Calculated properties

crystal; symmetry; case; theory; surface formation energy [J/m2]
BaLa3Pr2Ni6(0 0 1) surface; P21/m; nonmagnetic calculation; r2SCAN; 0.28
SmVB4(0 1 0) surface; Pbam; -; r2SCAN; 2.52
BaCuBi(10-10) surface; P63/mmc; -; r2SCAN+rVV10; 0.74
Hf2Pd(0 0 1) surface; I4/mmm; -; PBE; 1.59
HgInAsTe(01-18) surface; R3m; -; PBE; 0.24
AlTaO4(1 1 0) surface; I41md; -; r2SCAN+rVV10; 1.57
CaLuPd2(1 1 0) surface; Fm-3m; -; r2SCAN; 0.94
Sr2Pd2Al(1 1 1) surface; Fdd2; differently terminated; r2SCAN; 0.84
Th2N3H; P3m1; (11-20) surface; r2SCAN+rVV10; 1.30
NdBeSi(10-12) surface; P63/mmc; -; r2SCAN; 1.34
LiPt(0001) surface; P63/mmc; differently terminated; PBE; 1.39
CaYPt2(1 1 1) surface; Fm-3m; -; r2SCAN; 1.12